Simulation summary

DFT-PBEsol gives H at the coincidence interface of Rh(111) with O-terminated α-quartz SiO2(0001) (one solute atom per 0.81 nm², matched at 13:4 surface cells, rotated by 13.9°, SiO2 strained by -1.5% and -1.5%) (remark: not checked against measurements; an idealized interface, with no sites tried inside the SiO2) a minimum segregation energy over all sites, relative to an interstitial site in bulk Rh (negative if bound) of -1.65 eV.